Computed values

α-cristobalite SiO2(101) with 4.9 single silanols per nm², band of the C-C stretch of CH bonded to two C and Hf (mixed with the bend of CH bonded to two C and Hf; C-C stretch of CH3 bonded to C; the 3rd highest in wavenumber of 3 such; 2 modes per cell) at the reacting site after the step O-H* + Hf(MeCp)2Me(OMe) → O-Hf(MeCp)2(OMe)* + CH4, 1.6 nm² cell by r2SCAN+rVV10 (remark: such values missed their lab check in r2SCAN+rVV10; the product may have lower forms) -> harmonic vibrational frequency (intensity-weighted average) 1265 cm^-1, harmonic wavenumber ν̃ of the deuterated analogue (D instead of H) 1219 cm^-1
dissociation of adsorbed CCHCHCHC(C)CHC into adsorbed CCHC(C)CHCHCC and H on O-precovered Ru(0001) (3.9 O atoms per nm²), surface cell area 1.02 nm² by harmonic transition-state theory on r2SCAN+rVV10//rev-vdW-DF2 (remark: the same calculation in rev-vdW-DF2 missed its lab check on clean surfaces' barriers; the layer rearranges into a higher form than its reference, and a lower one may exist) -> log10(k_rev/s⁻¹) at 300 °C, per site at unit coverages 6.5